DFT results

Formula, Space group, Method, Heat of formation [eV/atom]
tetragonal Nb₂Cu, #140, DFT (r2SCAN), 0.1